Computed values

trigonal Mg6S5Se in P3m1, No. 156 was studied in PBE, where its computed lowest direct band-gap energy E_dir equals 2.707 eV.